Simulation summary

compound  functional  band offset VBM(CaTe) − VBM(PbTe) [eV]  band offset CBM(CaTe) − CBM(PbTe) [eV]
CaTe(100)/PbTe(100) interface, lattice match 2  r²SCAN+rVV10 with HSE06 band edges  -0.184  1.46